First-principles data

## the gas-phase ion-pair formation e⁻ + TaHF2 → TaF2⁺ + H⁻ + e⁻
ωB97M-V//ωB97X-D3(BJ) results
remark: not checked against measurements; a ground state's spin is unsure
thermochemical reaction threshold ΔE(0 K): 10.47 eV

## gas-phase dissociative electron attachment e⁻ + GeHMe3 → GeHMe2⁻ + CH3
ωB97M-V//ωB97X-D3(BJ) results
remark: not checked against measurements
thermochemical reaction threshold ΔE(0 K): 2.12 eV

## dissociative (e,2e) reaction of gas-phase Zr(O)H₂ leading to neutral ZrH₂ and the O⁺ ion
CCSD(T)//ωB97X-D3(BJ) results
remark: not checked against measurements; a large triples correction
thermochemical reaction threshold ΔE(0 K): 21.59 eV

## gas-phase dissociative electron attachment e⁻ + SiMe3Br → SiMe3⁻ + Br
B2GP-PLYP-D3(BJ)//ωB97X-D3(BJ) results
remark: not checked against measurements
thermochemical reaction threshold ΔE(0 K): 3.52 eV

## gas-phase dissociative ionization e⁻ + TiCpMe → TiMe + Cp⁺ + 2 e⁻
r2SCAN-D4//ωB97X-D3(BJ) results
remark: not checked against measurements
thermochemical reaction threshold ΔE(0 K): 12.30 eV

## gas-phase dissociative electron attachment e⁻ + WOCl4(NCMe) → WOCl3(NCMe)⁻ + Cl, NCMe: acetonitrile
B2GP-PLYP-D3(BJ)//ωB97X-D3(BJ) results
remark: not checked against measurements; a ground state's spin is unsure
thermochemical reaction threshold ΔE(0 K): 0.91 eV

## the gas-phase ion-pair formation e⁻ + Si2H3 → SiH2Si⁺ + H⁻ + e⁻, parent molecule: disilenyl radical
ωB97M-V//ωB97X-D3(BJ) results
remark: not checked against measurements
thermochemical reaction threshold ΔE(0 K): 9.70 eV

## the gas-phase dissociative ionization e⁻ + SbO2(OH) → SbO(OH) + O⁺ + 2 e⁻
CCSD(T)//ωB97X-D3(BJ) results
remark: not checked against measurements
thermochemical reaction threshold ΔE(0 K): 15.83 eV

## gas-phase dissociative electron attachment e⁻ + FeCpCl → FeCl⁻ + Cp
PBE0-D3(BJ)//ωB97X-D3(BJ) results
remark: not checked against measurements
thermochemical reaction threshold ΔE(0 K): 2.20 eV

## gas-phase reaction e + SeCl → Cl⁺ + Se + 2e
CCSD(T)//ωB97X-D3(BJ) results
remark: not checked against measurements
thermochemical reaction threshold ΔE(0 K): 15.50 eV

## capture of a free electron by vapor-phase GeF₃(OH) with dissociation to GeF₃⁻ + OH
PBE0-D3(BJ)//ωB97X-D3(BJ) results
remark: not checked against measurements
thermochemical reaction threshold ΔE(0 K): 0.58 eV

## gas-phase DEA reaction COBr₂ + e⁻ → COBr + Br⁻
B2GP-PLYP-D3(BJ)//ωB97X-D3(BJ) results
remark: not checked against measurements
thermochemical reaction threshold ΔE(0 K): -0.90 eV